Computed values

## ZrCuNi₃Ga (R3m)
DFT-PBEsol results
volume per atom: 13 Å³/atom

## B₄AsP₃ (Cm)
DFT (LDA) results
volume per atom: 12 Å³/atom